Computed values

Crystal	Symmetry	System	Theory	Remark	Result
ordered Cd<sub>0.625</sub>Zn<sub>0.375</sub>S<sub>0.875</sub>Te<sub>0.125</sub>	No. 8	-	r2SCAN	-	m<sub>h</sub>* (harmonic average over directions) 0.443 m0
Cs2SnPbSe6	P1	+2% biaxial strain in the (001) plane, other dimensions held	HSE06	doubtful: it relaxed to a cell whose proportions differ from the given one's by over 8%	conduction-band effective mass 0.84 m0